- YGaAl2N4 (Pmm2): BLYP average high-frequency dielectric constant 5.644, orientationally averaged refractive index in the long-wavelength limit 2.376
- Y₂PtTe (R3̄m, #166): DFT-HSE06 volume 27.0 A^3/atom
- hexagonal close-packed Zn, relaxed from Cmcm: DFT-HSE06 density of states N(E) averaged over approximately E_F ± 0.2 eV 0.159 states/eV per atom, average Fermi velocity 16.17 10⁵ m/s, energy with respect to the hexagonal close-packed structure 0.00 meV/atom
- Zn4OTe2S (P-42m): MS2 (remark: doubtful: it includes the strain energy of another functional's geometry) energy relative to the composition-weighted average of Zn₄OS₃ and Zn₄OTe₃ in their P4̄3m forms 44.31 meV/atom
- Ge₂SSe (R3̄m, #166): PET-OMAD-S (machine-learned potential) (remark: without LO-TO splitting) ω_max(Γ) 187 1/cm
- NaCaYF₆ (P3, #143): DFT-PBEsol calculated band gap 7.64 eV
- Ta₂AuGa (Cmm2, #35): optB88-vdW volume 17.5 A^3/atom
- V₄GeTe₈ (F4̄3m, #216): DFT-r2SCAN (remark: doubtful) volume 27.0 A^3/atom
- MgHgZn2Te4 (P3m1), -1% biaxial strain in the (0001) plane: DFT-PBEsol strain-induced change in total energy 1.569 meV/atom, mean in-plane stress (negative in compression) -0.824 GPa
- K₂CdTiO₄ (I4̄, #82): GW (G₀W₀@HSE06) calculated band gap 5.18 eV
- Sr₃Ca₃GeO₈ (C2/m, #12), under biaxial strain of +3% in the (001) plane: DFT-PBEsol minimum optical phonon frequency ω_min at the Γ point (imaginary modes negative) 57.66 1/cm, average high-frequency dielectric constant 3.710, orientationally averaged refractive index in the long-wavelength limit 1.926
- CsRbV₂N₄ (F4̄3m, #216), +2% axial strain along [110] at fixed cross-section: DFT-HSE06 (remark: without LO-TO splitting) ω_max(Γ) 1063 1/cm
- NaTaOCl₄ (C2, #5): r2SCAN+D3(BJ) (remark: doubtful) direction-averaged hole mass m_h (harmonic mean) 2.779 m₀
- Sr₂PtZn (R3m, #160): DFT (LDA) density of states N(E) averaged over approximately E_F ± 0.2 eV 0.590 states/eV per atom, average Fermi velocity 4.666 10⁵ m/s
- Ga₃Al₃P₂Sb₄ (P3m1, #156): DFT (LDA) volume 25.2 A^3/atom
- SrSn₃Se₄ (Pm3̄m, #221): MS0 (remark: doubtful) energy relative to the composition-weighted average of SnSe and SrSe in their Fm3̄m forms 14.00 meV/atom